- Ni(CH2CHCH2)2* → Ni(CH2CHCH2)* + CH2CHCH2* on Al-terminated NiAl(100): rev-vdW-DF2 Ni-C distance in the transition state (breaking bond) 2.76 Å, magnitude of the transition state's imaginary frequency (rigid slab) 116 cm-1, net Bader charge on the adsorbate in the transition state -3.44 e, zero-point correction to the forward barrier -0.01 eV